[r²SCAN] CaF2-type PtGa2, (331) slab: work function = 4.6 eV
[r²SCAN] cubic Y3AlN (space group Pm-3m, cubic), (211) slab: work function = 2.9 eV